Computed values

formula  space group  case  method  remark  result
(001)-oriented IrAl₃ surface  Cmcm  12.7 Å thick film  LDA  -  workfunction 4.14 eV
(101̄0)-oriented SrMgPt₂Si₂ surface  P3̄m1  11.0 Å thick film  r2SCAN+D3(BJ)-ATM+SOC  doubtful  average DOS within approximately ±0.2 eV of the Fermi level 0.469 states/eV per atom
(101̄0)-oriented VNi₃ surface  P6₃/mmc  8.5 Å thick film  LDA  -  workfunction 5.06 eV
(001)-oriented V₂Pt surface  Fmmm  5.9 Å thick film  PBEsol+DMFT  -  max. long-lived d moment (PM state) 1.132 μ_B; maximum instantaneous local moment of a d shell 2.306 μ_B; mass enhancement m*/m 2.096
Ir7Si  Fm-3m  neutral Si vacancy, 32-atom cell  PBEsol  doubtful: the k-mesh, or the interpolation on it, may be too coarse  average DOS within approximately ±0.4 eV of the Fermi level 0.871 states/eV per atom
(100)-oriented WPt₄Cu₃ surface  I4/mmm  9.7 Å thick film  r²SCAN  -  average DOS within approximately ±0.2 eV of the Fermi level 0.627 states/eV per atom
Fe5Si  P-3m1  (11-20) surface, 3.9 Å film  HSE06  -  average DOS within approximately ±0.2 eV of the Fermi level 0.325 states/eV per atom; spin polarization near the Fermi level -11.65 %; largest local spin magnetic moment μ_spin 3.044 μ_B
(100)-oriented EuGa₄ surface  I4/mmm  8.6 Å thick film  HISS  -  average DOS within approximately ±0.2 eV of the Fermi level 0.321 states/eV per atom; spin polarization near the Fermi level -17.15 %; largest local spin magnetic moment μ_spin 7.005 μ_B
(100)-oriented Sn₂HgBi₂ surface  P1̄  4.4 Å thick film  HSE06  doubtful  average DOS within approximately ±0.2 eV of the Fermi level 0.503 states/eV per atom
(101)-oriented Ca₂Rh surface  I4/mcm  11.5 Å thick film  PBEsol  -  average DOS within approximately ±0.2 eV of the Fermi level 0.627 states/eV per atom
ZnInN  P4/nmm  -  PBEsol  -  cell volume per atom 15.1 Å³ per atom
VNbO₄  C2/m  -  vdW-DF  -  calculated energy gap 0.00 eV
(100)-oriented LaIr₂Al₂ surface  P4/nmm  10.7 Å thick film  PBEsol  -  workfunction 4.00 eV
Mo₂V₂S₃Te₅  P3m1  neutral molybdenum-site vacancy (v(Mo)) (site 1 of 2), supercell of 36 atoms  rVV10  -  average DOS within approximately ±0.4 eV of the Fermi level 0.564 states/eV per atom; spin polarization near the Fermi level -9.52 %; M_tot per cell 4.988 μ_B; largest local spin magnetic moment μ_spin 0.913 μ_B
(101̄0)-oriented Hf₂Mn₃Ge surface  P6₃/mmc  8.5 Å thick film  PBEsol  -  surface energy σ 2.76 J/m2
HRhS2  Pmn21  -  GW (G₀W₀@r2SCAN)  -  calculated minimum direct band gap 1.278 eV
Ba₂MgZn₃Si₄  P4̄m2  gallium substituting for zinc (Ga(Zn)) (4-fold site), 1 of 12 replaced  HSE06  -  substitutional energy -0.28 eV
T′-La₂CuO₄  -  yttrium substituting for lanthanum (Y(La)), 1 of 10 replaced  r²SCAN  -  average DOS within approximately ±0.4 eV of the Fermi level 0.136 states/eV per atom
(100)-oriented Pt₂CuIn surface  I4/mmm  4.0 Å thick film  HSE12s  doubtful  average DOS within approximately ±0.2 eV of the Fermi level 0.225 states/eV per atom
Ru₃NiAl₄  I4/mmm  platinum substituting for nickel (Pt(Ni)), 1 of 4 replaced  r²SCAN  -  average DOS within approximately ±0.4 eV of the Fermi level 0.410 states/eV per atom
CsBC₄N₄  C2/c  neutral boron-site vacancy (V(B)), supercell of 40 atoms  r2SCAN+rVV10  -  M_tot per cell 1 μ_B; largest local spin magnetic moment μ_spin 0.092 μ_B
Co₇Ga₃  C2/m  -  r²SCAN  doubtful; without LO-TO splitting  highest-frequency Γ mode without LO–TO splitting 274 cm^-1
In₄SiS₄  Cc  -  PBEsol  -  a 13.70 Å; lattice parameter b 10.84 Å; c-axis lattice parameter 6.559 Å
Ti₃In₂  R3̄m  -  r²SCAN  doubtful: it includes the strain energy of another functional's geometry  heat of formation -0.20 eV atom⁻¹